{"compound": "ordered Hf0.5Zr0.5O2", "space_group": "Pc, No. 7", "system": "Cr dopant on a Hf site (Cr_Hf), polar orthorhombic phase, Hf and Zr in alternate (001) planes, charge +1, spin 1/2, about C1 symmetry, nucleus: Zr with 7 O at 2.03 to 2.30 Å, 3.33 Å from the atom with the most spin", "method": "r²SCAN on HSE06 geometries", "remark": "hardly checked against measurements for such a metal; may be spin-contaminated; the isotropic part lacks core polarization; in a test radical the isotropic part was over 25% off the all-electron value", "⁹¹Zr anisotropic hyperfine coupling constant b (A∥ = a + 2b) [MHz]": -1.32}
{"compound": "monoclinic O2Zr", "space_group": "P21/c, No. 14", "system": "Tc dopant on a Zr site (Tc_Zr), charge -3, spin 1, about C1 symmetry, nucleus: Zr with 7 O at 2.05 to 2.29 Å, 3.19 Å from the atom with the most spin", "method": "PBEsol on HSE06 geometries", "remark": "hardly checked against measurements for such a metal; this charge is never the stable one; the ground state is unsure; the isotropic part lacks core polarization", "⁹¹Zr anisotropic hyperfine coupling constant b (A∥ = a + 2b) [MHz]": 0.39}